Calculated properties

r2SCAN+rVV10+SOC predicts that In3GaP3Sb in Amm2 has an E_form of -0.31 eV atom⁻¹.
optB88-vdW gives neutral Cu at an interstitial site in VPt2Se4Te2 in C2/m (vs. pure elements, 27 atoms/cell) (remark: doubtful: it includes the strain energy of another functional's geometry) a ΔEf of 0.61 eV.
BEEF-vdW predicts that ZrNbSn2Te2Se6 in Pm (remark: doubtful: it includes the strain energy of another functional's geometry) has an E_form of -0.56 eV atom⁻¹.
DFT-PBEsol gives Sc2Ti2Cu8In3Ga in I4/mmm a volume per atom of 15.4 Å³/atom.
DFT-r2SCAN gives a Si dopant on a Ru site in RuAl2 in I4/mmm (1 of 9 replaced) a substitution energy E_sub of 4.05 eV.
HISS gives the (1 0 0) facet of Zr2AuC in Cmcm (t_film = 6.5 Å) a calculated energy band gap of 0.00 eV.
DFT-r2SCAN predicts that TbSeO3Cl in Pnma has a maximum atom-resolved spin moment of 5.873 μB.
vdW-DF2 predicts that a Sc dopant on a La site in SrLaY2Co in P2/m (1 of 6 replaced) has a density of states within about 0.4 eV of the Fermi energy of 1.243 states/eV per atom.
DFT-r2SCAN predicts that the (10-10) facet of Ti3Pd4In2 in P-3m1 (t_film = 3.8 Å) has a workfunction of 4.05 eV.
DFT-HSE06 predicts that a Zn dopant on a Ga site in Ag2GaAlO4 in I-4 (1 of 4 replaced) has a calculated widest gap in the density of states around EF of 1.554 eV, a calculated HOMO-LUMO gap of 0.000 eV, a total magnetization of the cell of 1 μB and a maximum atom-resolved spin moment of 0.116 μB.
DFT-HSE06 gives neutral Ag on the Pd site (13-fold site) in Pd6Ag2Ge in P-62m (27-atom supercell) a density of states within about 0.4 eV of the Fermi energy of 0.286 states/eV per atom.
optB88-vdW gives Au substituting for Cu in Ca4Cu in Pm-3m (1 in 8) a substitution energy E_sub of -1.48 eV.